First-principles data

A surface Ta atom (bonded to 5 N, and to Cl and Mo of the adsorbate; 0.5 Å below the adsorbate-free surface's top heavy atom; one of 2 alike) beside reacted MoOCl4 (split into Cl4Mo (on N and Ta) and O (on Ta)) on uncovered, distorted (100) face of TaN in its cubic phase (surface concentration Γ = 0.65 nm⁻²) was studied in PBEsol ΔSCF on r2SCAN+rVV10 geometries (remark: its lab check passed, but had no case like this; the thin slab distorts; the surface is metastable, as it has a lower form; the slab is probably too thin, so it may be 0.4 eV off; other products may be lower), where its E_B(Ta 4f7/2) − E_B(substrate Ta 4f7/2) equals 0.00 eV.